diamond cubic silicon, B substitutional next to an interstitial F atom (B_Si–F_i), charge 0, C1 but nearly Cs symmetry, atom: the defect's B, with 4 Si as neighbours by r2SCAN → on-site force constant (stiffest axis, with all other atoms held) 15.7 eV/Å², on-site force constant (middle axis, with all other atoms held) 13.1 eV/Å², on-site force constant (softest axis, with all other atoms held) 12.5 eV/Å²
baddeleyite-type hafnium oxide, substitutional C on the O site next to substitutional W on the Hf site (C_O–W_Hf), charge -2, at a 4-fold site of O, C1 symmetry, atom: the defect's C, with 1 W and 3 Hf as neighbours by r2SCAN → on-site force constant (stiffest axis, with all other atoms held) 29.5 eV/Å², on-site force constant (middle axis, with all other atoms held) 17.8 eV/Å², on-site force constant (softest axis, with all other atoms held) 14.7 eV/Å²
4H-SiC [P63mc], B on Si's site next to a vacancy of C, 4H polytype, charge -1, C1 symmetry, atom: the defect's B, with 3 C as neighbours by r2SCAN → on-site force constant (stiffest axis, with all other atoms held) 23.1 eV/Å², on-site force constant (middle axis, with all other atoms held) 21.9 eV/Å², on-site force constant (softest axis, with all other atoms held) 14.7 eV/Å²
β-silicon nitride, substitutional Ti on the Si site next to an interstitial H atom (Ti_Si–H_i), charge 0, Cs symmetry, atom: the defect's H, with 1 N and 1 Ti as neighbours by r2SCAN → on-site force constant (stiffest axis, with all other atoms held) 38.0 eV/Å², on-site force constant (middle axis, with all other atoms held) 4.20 eV/Å², on-site force constant (softest axis, with all other atoms held) 3.48 eV/Å², harmonic zero-point energy with H less that with D 92 meV